Crystal, Case, Functional, Remark, Shortest crystallographic axis length [angstrom], Intermediate unit-cell dimension [angstrom], Longest lattice parameter [angstrom], V/f.u. [Å3], Maximum atomic offset with respect to the ideal structure [angstrom]
α-PbO2-type TiO2 with 2 Lu for Ti and 1 O vacancy in 16 formula units, "lowest arrangement found, stress-free, space group P1", r²SCAN+rVV10, not checked against measurements; the α-PbO2-type cell is partly reconstructed; the α-PbO2-type cell's phonons weren't tested, 4.617, 4.978, 5.496, 31.56, 0.55
anatase polymorph of TiO₂ with 1 Sc and 1 Sb incorporated substitutionally at Ti sites for every 8 formula units, "lowest-energy arrangement identified, zero stress, space group Cm (No. 8)", r²SCAN+rVV10, not checked against measurements, 3.812, 3.815, 9.723, 35.35, 0.13
anatase TiO₂ supercell of 8 formula units with 1 Ti replaced by Ga and 1 Li added interstitially, "relaxed to zero stress, lowest-energy configuration sampled, SG P222", r²SCAN+rVV10, not checked against measurements, 3.801, 3.801, 9.477, 34.23, 0.06
brookite TiO₂ with 2 substitutional B_Ti and 1 V_O in 8 formula units, "relaxed to zero stress, lowest-energy configuration sampled, SG P1", r²SCAN+rVV10, not checked against measurements; the brookite cell is partly reconstructed; the brookite cell's phonons weren't tested, 5.177, 5.193, 9.403, 30.85, 1.46